Calculated properties

crystal	system	method	remark	result
the (21-31) twin boundary in hcp Hf	-	LAK + Landauer transport	the same calculation in r2SCAN missed its lab check; may depend on the cell's size	specific resistance 3.36 fΩ m²; mean electron reflection probability 63.1 %; Landauer conductance per area 0.1879 ×10¹⁵ S/m²
IrCl(CO)3 adsorbed on Si-terminated IrSi(011) (axes b < a < c) precovered with 7.6 Cl per nm²	1.57 nm² cell	rev-vdW-DF2	a bond is so stretched that an adsorbate may be little more than its pieces; the layer rearranges into a higher form than its reference, and a lower one may exist; an adsorbed state may be short-lived; it may split as it lands	net Bader charge on the adsorbate -0.80 e; work function change on adsorption -0.09 eV; highest harmonic wavenumber of the adsorbate 2046 cm-1
NO adsorbed on Mo(110) precovered with 1.1 PhMe per nm²	surface cell area 1.75 nm²	rev-vdW-DF2	this method missed its lab check on clean surfaces	adsorption energy (negative if bound) -3.87 eV
clean (0001) face of AlN in the (2×2) aluminum-adatom phase	neutral P atom on N's site, 1.00 nm² supercell	r2SCAN+rVV10	includes a rearrangement of the surface	Hirshfeld charge of the P atom (in the fourth atomic layer) -0.18 e
F2/wz-ZnO(10-10), hydroxylated (terminal OH: 3.0 nm⁻², bridging OH: 3.0 nm⁻², H2O: 3.0 nm⁻²)	coverage 0.75 per nm², reacted: split into OHF (with OH from the surface, unbound) and F (on Zn), 1 F-F bond opened	HSE06-D3//r2SCAN+rVV10	not checked against measurements; other products may be lower	reactive adsorption energy from the gas (negative if exothermic) -2.17 eV
alpha-alumina	Ga-O pair (Ga_Al–O_i), lowest-energy configuration for each charge state	HSE06	the supercell may bias an open shell's anisotropy; not checked against measurements	slope of the formation energy with tensile biaxial strain in the (001) plane (charge +1, Fermi level at the valence band top) -257 meV/%; slope of the formation energy with tensile strain under uniaxial stress along [100] (charge +1, Fermi level at the valence band top, minimum over orientations) -137 meV/%; slope of the formation energy with tensile strain under uniaxial stress along [100] (charge +1, Fermi level at the valence band top, maximum over orientations) -62 meV/%
amorphous In-Ga-Zn oxide (In:Ga:Zn = 1:3:2)	O atom (bonded to 2 In and 1 Zn; 3.16 Å from the defect) at interstitial H (charge -1; as H on metal; nearest metals Ga at 1.8 Å, In at 2.1 Å, Ga at 2.5 Å, Zn at 2.6 Å and Ga at 2.6 Å)	r2SCAN	such values missed their lab check; a learned potential made the glass; usually not the lowest form at this charge	quadrupole coupling C_Q of ¹⁷O 5.58 MHz; field-gradient asymmetry η 0.44
antiparallel CdCl2 (top)/SnSe2 (bottom) bilayer during a lateral shift from AbC AcB to AbC BaC stacking	atomic planes listed from the bottom, A/B/C for anions, layers strained to share one in-plane unit cell	optB86b-vdW	not checked against measurements	lattice constant 3.827 Å; change in the electrostatic potential step (vacuum above minus below) -7.7 mV; switchable 2D polarization (half the magnitude of the change in the vertical dipole per area) 0.034 pC/m
O3/Ru(10-15) precovered with tmm at a density of 2.2 nm⁻²	1.35 nm² cell, tmm: trimethylenemethane	rev-vdW-DF2	an adsorbed state may be short-lived; it may split as it lands; the layer has a lower arrangement that the search missed; the search may have missed a lower arrangement of the layer	net Bader charge on the adsorbate -0.92 e; work function change on adsorption 0.36 eV; highest harmonic wavenumber of the adsorbate 764 cm-1
a bilayer of α-In2Se3-type Al2Te3 (fourfold side down) in AbBcA CbBaC stacking	sites lettered from the bottom, anions in capitals	rev-vdW-DF2	not checked against measurements; rough, as the gap is nearly or fully closed; sensitive to the choice of valence shells	energy relative to AbBcA BaAcB stacking 0.12 meV per unit cell; interlayer spacing between the facing atomic planes 3.422 Å
reaction dmap* → CH3CHCH2N(CH3)CH3* + O* on Al-terminated Ni2Al3(10-11)	dmap: 1-dimethylamino-2-propoxide	rev-vdW-DF2	this method missed its lab check	activation barrier from the adsorbed reactant 1.25 eV
the product complex of the gas-phase ligand exchange Ta((CH3)3CN)(N(CH3)2)3 + SiH(CH3)3 → TaH((CH3)3CN)(N(CH3)2)2 + Si(CH3)3(N(CH3)2)	singlet	ωB97X-D3(BJ)	-	entropy at 298 K and 1 bar relative to the separated reactants -199.2 J/(mol K); total Hirshfeld charge on the first reactant's atoms 0.02 e
GaP (gallium phosphide)	P-on-Ga antisite defect (P_Ga), charge -1, spin 1/2, about C3v symmetry, nucleus: P with 3 Ga at 2.32 Å, 3.2 Å from the atom with the most spin	HSE06	-	net spin on the atom (in its Voronoi cell) 0.024 electrons; net s spin on the atom (in its PAW sphere) 0.001 electrons; net p spin on the atom (in its PAW sphere) 0.006 electrons; net d spin on the atom (in its PAW sphere) 0.001 electrons
reaction Ir(hfac)(CO)2 + HI → IrI(CO)2 + Hhfac in the gas phase	Hhfac: hexafluoroacetylacetone (enol), hfac: hexafluoroacetylacetonate	PBE0-D3(BJ)//ωB97X-D3(BJ)	the same calculation in ωB97M-V missed its lab check on activation energies; a far lower saddle may exist	transition-state enthalpy at 298 K (relative to the separated reactants, singlet path, step 2 of 2) 16.7 kJ/mol
a single Bi adatom on Ti(0001)	-	RPBE	the same calculation in r2SCAN+rVV10 missed its lab check on metal adatoms	adsorption energy from the free atom (negative if bound) -3.634 eV
zinc substituting for hafnium near the interface of amorphous HfO2 on amorphous InGaZn4O7	interface 2, depth 1.1 Å into a-HfO2, 6 oxygen neighbors	HSE06	one site in one model; a metastable level; involves a charge at which the stack's own anions bond to each other; this method missed its lab check; includes rebonding	mass-weighted displacement ΔQ between the charge states (0/-1) 18.6 amu^½ Å
anosovite-type tantalum(V) nitride	Re-for-Ta substitution (Re_Ta), Wyckoff position 8f, coordinated by 6 N at 2.09 Å on average	r2SCAN	-	distance from the Re atom to its nearest neighbour, N (charge +1) 1.75 Å; displacement of the Re atom from the lattice site (charge +1) 0.13 Å; distance from the Re atom to its nearest neighbour, N (charge 0) 1.92 Å; displacement of the Re atom from the lattice site (charge 0) 0.06 Å
pseudomorphic Al0.25Ga0.75N/GaN(0001)	interstitial H (charge -1; 2.3 Å into the Al0.25Ga0.75N from the interface at the Ga face (0001) of GaN; nearest its centre are H at 0.0 Å, Al at 1.8 Å and Ga at 1.8 Å) in a stack	PBEsol on HSE06 geometries	atoms' shifts narrowly missed their lab check; one small model of the interface; the alloy is an ordered stand-in	initial-state Al 2p binding-energy shift caused by the defect (one atom 2.7 Å from the defect's centre) -0.29 eV; initial-state Ga 2p binding-energy shift caused by the defect (mean over 3 atoms 3.7 Å from the defect's centre) -0.42 eV; initial-state Ga 2p binding-energy shift caused by the defect (one atom 3.8 Å from the defect's centre) -0.42 eV
a-InGaZnO (In:Ga:Zn = 10:1:1)	O atom (bonded to 3 In; 2.13 Å from the defect) at interstitial H (charge +1; as a hydroxyl; nearest metals In at 2.5 Å, In at 2.6 Å, In at 2.6 Å, In at 2.8 Å and In at 3.1 Å)	HSE06 on r2SCAN geometries	such values missed their lab check; a learned potential made the glass; includes a lasting rearrangement of the glass	quadrupole coupling C_Q of ¹⁷O 3.72 MHz
a single Si adatom on Zn(0001)	-	RPBE	not checked against measurements	adsorption energy from the free atom (negative if bound) -2.793 eV
a-InGaZnO (In:Ga:Zn = 1:4:1)	O atom (bonded to 3 Ga at 1.81 to 1.95 Å), pristine, quenched model 8	HSE06 on r2SCAN geometries	such values missed their lab check; a learned potential made the glass	quadrupole coupling C_Q of ¹⁷O 5.08 MHz
gas-phase ion-pair formation e⁻ + YCl2(NEtMe) → YCl2⁻ + NEtMe⁺ (rearranged) + e⁻	-	CCSD(T)//ωB97X-D3(BJ)	not checked against measurements	thermochemical threshold energy at 0 K 7.46 eV
unmodified iridium (111)	ordered monolayer of the alcohol C4H10O (R-OH → RO* + ½ H2, R = butyl), 4.49 × 10¹⁴ molecules/cm², 2 per cell	BEEF-vdW on rev-vdW-DF2 geometries	not checked against measurements; a thicker slab probably binds a little more strongly	reaction energy per molecule (from the uncoated surface and the gas, negative if favourable) 0.12 eV
biaxially strained (−1.5%) GaN(0001) with H termination outside the reaction site	reaction NH3(g) + CH3* → NH2* + CH4(g) (exchange with a surface group; the molecule's H atom bonds to the surface group's C atom, and the rest of the molecule stays on the surface) at a surface Ga atom, H coverage of 3/4 monolayer, adjacent Ga-H group, surface supercell of 1.02 nm²	HSE06-D3(BJ)//r2SCAN+rVV10	not checked against measurements	adsorption energy before reaction (negative if bound) -1.96 eV; reaction energy (from the separated reactants to the separated products) -0.75 eV; reaction energy (from the separated reactants to the adsorbed products, before desorption) -0.61 eV